## In3Al2N2P3 [Imm2], (010) surface, 7.7 Å film
HSE06 results
surface energy: 0.92 J/m²

## LaScP2 [R-3m], (11-20) surface, 11.9 Å film
PET-MAD-S 1.6 (machine-learned potential) results
surface energy: 1.33 J/m²

## (100)-oriented Zr₅In surface [#65], 6.6 Å film
HSE06 results
remark: doubtful: it includes the strain energy of another functional's geometry
surface energy: 1.63 J/m²

## (100)-oriented Sr₂ZnPAs surface [#11], 21.1 Å film
SOGGA results
remark: doubtful: it includes the strain energy of another functional's geometry
surface energy: 0.43 J/m²